First-principles data

At the r2SCAN level, the Sn-N pair (Sn_Ge–N_Ge) in diamond-cubic Ge (Fd-3m) (experimental lattice parameters, charge state -1, Cs symmetry) (remark: the structure may be metastable in r2SCAN) shows a mean distance from N to 2 Ge neighbours (for the defect's N, 64-site cell, one k-point) of 1.915 Å and a net spin moment of 0 μB.